Calculated properties

C15 ScIr2, in the UIr2 lattice | CHGNet 0.3.0 (machine-learned potential) | longitudinal acoustic velocity (polycrystalline average) 4.146 km s⁻¹ | v_t (polycrystal) 1.534 km s⁻¹ | Debye temperature from elastic wave velocities 199.4 K
tetragonal CaRuC in P4/nmm | r2SCAN | heat of formation 0.01 eV per atom